[DD-RSH-CAM+SOC] cubic Ba2GaNbO6 (No. 225): calculated direct gap Eg,dir = 6.048 eV
[B1WC] monoclinic Hg3Zn3Se4Te2 (No. 8), at 1.5 GPa: calculated direct gap Eg,dir = 0.746 eV
[r2SCAN+rVV10] trigonal SnSb4Te7 (No. 164): calculated direct gap Eg,dir = 0.284 eV
[hybrid DFT (HSE06)] Fr2TlInBr6 (Fm-3m): calculated direct gap Eg,dir = 3.360 eV, mh* (harmonic average over directions) = 0.580 m_e
[DFT (r2SCAN)] Li3MoO3F3 (R3), +1% biaxial strain in the (0001) plane: calculated direct gap Eg,dir = 4.585 eV
[hybrid DFT (HSE06)] monoclinic In2Ga2S5Se (No. 5), [100] axis strained uniaxially by -1.5%: calculated direct gap Eg,dir = 1.118 eV, strain energy = 1.256 meV atom⁻¹, uniaxial normal stress (compression negative) = -1.326 GPa
[evGW@r2SCAN] trigonal Ca3N2 (No. 164), biaxially strained by -1.2% in the (10-10) plane: calculated direct gap Eg,dir = 3.373 eV [measured: unstrained Ca3N2 (α, anti-bixbyite, Ia-3): band gap 1.55 eV]
[hybrid DFT (HSE06)] orthorhombic ZnHg4SSe4 (No. 44): calculated direct gap Eg,dir = 0.224 eV
[evGW@r2SCAN] Ba2TlInBr5Cl (P1): calculated direct gap Eg,dir = 6.064 eV
[DFT-LDA] tetragonal MgGa2SiN4 (No. 121): calculated direct gap Eg,dir = 3.305 eV
[HISS] K4Na2PAs (P-6m2): calculated direct gap Eg,dir = 1.112 eV, mh* (harmonic average over directions) = 0.816 m_e, Hill-averaged shear modulus GH = 11.98 GPa, VRH-averaged elastic modulus E = 29.54 GPa, elastic stiffness coefficient c11 = 38.64 GPa, elastic stiffness coefficient c12 = 12.27 GPa
[GW (G0W0@HSE06)] monoclinic MgV2O6 (No. 12) (remark: doubtful: a label or description may not fit the structure that was computed): calculated direct gap Eg,dir = 5.617 eV